HSE06 hybrid DFT run on dimanganese boride (Mn2B) [I4/mcm] finished: density of states within about 0.2 eV of the Fermi energy = 0.462 states/eV per atom
PET-OMat-S+D3(BJ) (machine-learned potential) run on N2SiSn [Ima2], pressure: 20 GPa finished: average volume per atom = 11.2 Å³/atom
r²SCAN+rVV10 run on CdF6Mo [R-3], +1.6% (0001) biaxial strain, out-of-plane dimension fixed finished: net spin moment = 0.25 μB per atom
r2SCAN meta-GGA run on Ag2Al4NiRh [Imm2] finished: mass per unit volume = 7.074 g cm⁻³, nearest-neighbor distance averaged over all atoms = 2.595 angstrom, a = 6.090 angstrom, b lattice parameter = 6.106 angstrom, cell parameter along the c axis = 12.25 angstrom, mean first-shell distance ⟨R⟩ for the Ag site = 2.756 angstrom
N12 run on BeNa2P2Sn [P3m1], using the Na2BeGeP2 cell parameters finished: bulk modulus B = 59 GPa
r2SCAN meta-GGA run on AsFeO6Pb2 [Fm-3m] (remark: not the ground state) finished: mass per unit volume = 9.081 g cm⁻³, nearest-neighbor distance averaged over all atoms = 2.051 angstrom, a = 7.769 angstrom, mean bond length between the As site and its 6 nearest neighbours = 1.854 angstrom
optB86b-vdW run on CoLaSn6 [P4/mmm], pressure: 0.5 GPa finished: density of states within about 0.2 eV of the Fermi energy = 0.794 states/eV per atom
DFT (PBEsol) run on F2H2OV2 [C2/c], shear strain of +2.4% between the [010] and [001] directions (remark: doubtful) finished: CBM effective mass = 2.10 m0
HSE06 hybrid DFT run on 1T-molybdenum disulfide, pressure: 2 GPa finished: density of states within about 0.2 eV of the Fermi energy = 0.274 states/eV per atom, Fermi velocity averaged over the Fermi surface = 5.130 10⁵ m/s
PET-OMat-S (machine-learned potential) run on Ag2SnPbTe4 [Fmm2] (remark: without LO-TO splitting) finished: ω_max(Γ) = 165 cm⁻¹
HSE06 hybrid DFT run on Br2CsCuI [I4/mmm], using the CsAgBr2I cell parameters finished: calculated direct band gap = 0.770 eV
HSE06+D3(BJ) run on arsenic triselenide (As2Se3) [P-3m1] finished: ΔH_f = -0.09 eV/atom [measured: As2Se3 (phase not stated): formation enthalpy -102.6 kJ/mol, or -0.2127 eV/atom]
DFT (PBEsol) run on Hf3In3Pd2 [P-62m] finished: ΔH_f = -0.49 eV/atom
r2SCAN meta-GGA run on Hf3S2SeTaTe5 [Pm] finished: density of states within about 0.4 eV of the Fermi energy = 0.364 states/eV per atom
r2SCAN meta-GGA run on As6Ga4In3Sb [Cm], -2% (001) biaxial strain finished: longest center-to-vertex distance in the Ga coordination polyhedron = 2.604 angstrom, ε_⊥ (normal to the (001) plane) = 1.203 %
MACE-MPA-0 (machine-learned potential) run on BiNa2Rb [Pmmn] finished: Debye temperature from elastic constants = 139.3 K